Computed values

Compound; System; Method; Shortest distance from Ge to a coordinated carboxyl O atom [angstrom]; Greatest interatomic distance between germanium and a carboxyl oxygen bonded to it [angstrom]; Shortest Ge–O(hydroxide) distance [angstrom]; Longest Ge–O(hydroxo) distance [angstrom]
Ge(C2H3O2)2(OH)3⁻ (aq); "trigonal bipyramidal, singlet, ligand bound by 2 carboxyl O; ligand, in any protonation state: acetate"; B3LYP-D4/C-PCM with no outer waters; 1.918; 2.029; 1.785; 1.798